Simulation summary

[r2SCAN] AlPdMgBa (R3m), (112̄0) facet, film thickness 6.7 Å: near-Fermi-level density of states (DOS, window half-width ≈ 0.2 eV) = 0.831 states/eV per atom
[r2SCAN] SnZrSSe₃ (Pm), nanosheet, 2L (remark: doubtful): E_vac − E_CBM = 5.3 eV
[HSE06] VCoGe (Pnma), (100) surface, 14.9 Å film: calculated band gap = 0.0 eV
[rVV10] Sb₃Se₂ (R3̄m): near-Fermi-level density of states (DOS, window half-width ≈ 0.4 eV) = 0.546 states/eV per atom
[r2SCAN] Sn₄PdNiRu₂Ta₄ (I4̄): directionally averaged hole effective mass (harmonic mean) = 0.549 mₑ, modulus of rigidity (Hill average) = 75.26 GPa, E_Hill = 197.0 GPa, mixing energy relative to Ta₂RuNiSn₂ and Ta₂RuPdSn₂ in the I4̄2d structure = 2.756 meV/atom, ν_VRH = 0.308, speed of sound (longitudinal, polycrystalline) = 4.906 km/s
[r2SCAN+rVV10] PtHfGe (Pnma): ΔE_f = -1.0 eV/atom
[HISS] InPtRh₂ (I4/mmm), (1 0 0) facet, film thickness 4.0 Å (remark: doubtful: it includes the strain energy of another functional's geometry): E_surf = 1.9 J/m2
[SevenNet-0 (machine-learned potential)] BaSrBiF2 (I4mm): modulus of rigidity (Hill average) = 14.63 GPa, E_Hill = 38.35 GPa, elastic stiffness constant C11 = 49.00 GPa, elastic stiffness constant C12 = 28.54 GPa, elastic stiffness constant C13 = 21.64 GPa, elastic stiffness constant C33 = 63.12 GPa
[PBEsol+DMFT] Mo₂W₂Ta (R3̄m): largest local d moment surviving at long times in the paramagnet = 0.018 Bohr magnetons, largest instantaneous d-shell magnetic moment = 1.736 Bohr magnetons, quasi-particle mass in units of the bare band mass = 1.036
[PBEsol] Cr2Rh2C (R-3m), (10-11) surface, 4.7 Å film (remark: doubtful): magnetic moment = 0.1 μB per atom
[PBEsol] VMgO₃ (Cmcm), (1 1 0) facet, film thickness 4.7 Å: E_vac − E_CBM = 3.5 eV
[SG4] AgLi₂NaI₄ (I4̄2m), (1 0 0) facet, film thickness 16.5 Å: ionization potential = 5.9 eV
[PBEsol] CaLa2ThN4 (I4/mmm): elastic stiffness constant C44 = 68.94 GPa, ν_VRH = 0.292, speed of sound (longitudinal, polycrystalline) = 5.496 km/s, speed of sound (shear waves, polycrystal) = 2.980 km/s, Debye temperature Θ_D from the average sound velocity = 382.6 K
[r2SCAN] YTi2Co2 (I4/mmm), (100) surface, 16.4 Å film: E_vac − E_F = 3.7 eV
[r2SCAN] Al₃GaIn₃N₇ (Cm), oxygen incorporated on the nitrogen sublattice (O_N) (site 7 of 7), sublattice concentration 1/21: unit-cell parameter a = 14.50 angstrom, unit cell dimension b = 3.272 angstrom, c-axis lattice parameter = 8.035 angstrom, average bond length at the dopant site (4 nearest neighbors) = 2.064 angstrom, relative change in volume per atom = 0.464 %
[optB88-vdW] Al₂AgLiS₄ (I4̄): electron effective mass = 0.27 mₑ
[r2SCAN+D3(BJ)-ATM] Zn₂AuLa (Cmcm), (0 0 1) facet, film thickness 6.8 Å: E_vac − E_F = 3.9 eV
[HSE06] La3GaO6 (Cmc21), H substituting for O (site 1 of 4), 1 in 24: calculated largest eigenvalue gap in the neighborhood of the Fermi level = 3.236 eV, calculated energy of the lowest unoccupied state relative to the highest occupied state = 1.244 eV, net magnetic moment of the simulation cell (spin only) = 1 Bohr magnetons, largest atomic spin magnetic moment = 0.102 Bohr magnetons
[optB88-vdW] In₃ZnSc₁₂ (P4/mmm), lead incorporated on the indium sublattice (Pb_In) (site 2 of 2), sublattice concentration 1/6: near-Fermi-level density of states (DOS, window half-width ≈ 0.4 eV) = 1.456 states/eV per atom
[r2SCAN] Al₈In (I4/mmm), (1 0 0) facet, film thickness 17.6 Å (remark: doubtful: it includes the strain energy of another functional's geometry): E_surf = 0.9 J/m2
[r2SCAN+D4] Zn₂Cd₄Se₅Te (Cm): calculated largest eigenvalue gap in the neighborhood of the Fermi level = 1.112 eV, calculated energy of the lowest unoccupied state relative to the highest occupied state = 1.112 eV
[HSE06] ZrTi₂CrN₄ (R3m): calculated band gap = 0.0 eV
[PBEsol] Al₂B₅N₇ (C2): calculated largest eigenvalue gap in the neighborhood of the Fermi level = 3.496 eV, calculated energy of the lowest unoccupied state relative to the highest occupied state = 3.496 eV
[r2SCAN] AlFeMgO₄ (Imma): largest atomic spin magnetic moment = 4.059 Bohr magnetons